Calculated properties

Calculations on AgCuHfRb2Te4 (C222) with PET-OMat-S (machine-learned potential) yield a shear modulus (Hill average) of 9.86 GPa, a Young's modulus (Hill average) of 25.09 GPa, a highest zone-centre vibration of the computed cell of 190.4 cm⁻¹, an energy of mixing from Rb2Cu2HfTe4 and Rb2Ag2HfTe4 in the C222 structure of -1.421 meV/atom, a Poisson's ratio (Hill average) of 0.272 and a longitudinal speed of sound in a polycrystal of 2.392 km/s. With PBEsol, we obtain for Pb3S2Sn2Te3 (Cm) a shear modulus (Hill average) of 28.51 GPa, a Young's modulus (Hill average) of 71.93 GPa, a Poisson's ratio (Hill average) of 0.261, a longitudinal speed of sound in a polycrystal of 3.449 km/s, a transverse speed of sound in a polycrystal of 1.960 km/s and an elastic Debye temperature of 210.6 K. With HSE06, we obtain for KRhSe2 (C2/m) a shear modulus (Hill average) of 33.46 GPa, a Young's modulus (Hill average) of 84.57 GPa, a Poisson's ratio (Hill average) of 0.264, a longitudinal speed of sound in a polycrystal of 4.385 km/s, a transverse speed of sound in a polycrystal of 2.483 km/s and an elastic Debye temperature of 289.3 K. Calculations on Al5NbTi2 (I4/mmm) with PET-OMat-S (machine-learned potential) yield a shear modulus (Hill average) of 70.53 GPa, a Young's modulus (Hill average) of 176.5 GPa, an elastic constant C11 of 176.8 GPa, an elastic constant C12 of 80.41 GPa, an elastic constant C13 of 92.74 GPa and an elastic constant C33 of 180.2 GPa. With PET-MAD-S 1.6 (machine-learned potential), we obtain for Ag3CaSr (Cmcm) a shear modulus (Hill average) of 17.47 GPa, a Young's modulus (Hill average) of 45.83 GPa, a Poisson's ratio (Hill average) of 0.312, a longitudinal speed of sound in a polycrystal of 3.372 km/s, a transverse speed of sound in a polycrystal of 1.764 km/s and an elastic Debye temperature of 196.6 K. With MACE-MPA-0 (machine-learned potential), we obtain for Mg2SbPO6 (Cmcm) a shear modulus (Hill average) of 34.22 GPa, a Young's modulus (Hill average) of 89.79 GPa, a highest zone-centre vibration of the computed cell of 1099 cm⁻¹, a Poisson's ratio (Hill average) of 0.312, a longitudinal speed of sound in a polycrystal of 5.655 km/s and a transverse speed of sound in a polycrystal of 2.956 km/s. With PET-MAD-S 1.6 (machine-learned potential), we obtain for BiC2Sc4 (R-3m) a shear modulus (Hill average) of 48.02 GPa, a Young's modulus (Hill average) of 116.5 GPa, an elastic constant C11 of 151.0 GPa, an elastic constant C12 of 34.99 GPa, an elastic constant C13 of 21.89 GPa and an elastic constant C33 of 150.7 GPa. Calculations on InNaP (P-1) with r2SCAN yield a shear modulus (Hill average) of 17.21 GPa, a Young's modulus (Hill average) of 44.43 GPa, a Poisson's ratio (Hill average) of 0.291, a longitudinal speed of sound in a polycrystal of 3.966 km/s, a transverse speed of sound in a polycrystal of 2.154 km/s and an elastic Debye temperature of 244.1 K. Calculations on InIr2O7Y (Imma) with SevenNet-l3i5 (machine-learned potential) yield a shear modulus (Hill average) of 78.39 GPa, a Young's modulus (Hill average) of 206.8 GPa, a highest zone-centre vibration of the computed cell of 653.0 cm⁻¹, an energy of mixing from Y2Ir2O7 and In2Ir2O7 in the Fd-3m structure of 3.977 meV/atom, a Poisson's ratio (Hill average) of 0.319 and a longitudinal speed of sound in a polycrystal of 5.796 km/s. With SevenNet-l3i5 (machine-learned potential), we obtain for As3Bi2La6Sb (C2/m) a shear modulus (Hill average) of 26.51 GPa, a Young's modulus (Hill average) of 68.31 GPa, a highest zone-centre vibration of the computed cell of 142.6 cm⁻¹, an energy of mixing from La2AsBi and La2AsSb in the P4/mmm structure of -0.972 meV/atom, a Poisson's ratio (Hill average) of 0.288 and a longitudinal speed of sound in a polycrystal of 3.651 km/s. With PET-OMat-S (machine-learned potential), we obtain for V3Cr (C2/m) a shear modulus (Hill average) of 28.09 GPa, a Young's modulus (Hill average) of 80.25 GPa, a Poisson's ratio (Hill average) of 0.429, a longitudinal speed of sound in a polycrystal of 5.840 km/s, a transverse speed of sound in a polycrystal of 2.065 km/s and an elastic Debye temperature of 297.8 K. Calculations on Cu2Pt3 (P4/m) with MACE-MPA-0 (machine-learned potential) yield a shear modulus (Hill average) of 63.30 GPa, a Young's modulus (Hill average) of 171.1 GPa, an elastic constant C11 of 271.9 GPa, an elastic constant C12 of 149.6 GPa, an elastic constant C13 of 166.4 GPa and an elastic constant C33 of 227.0 GPa.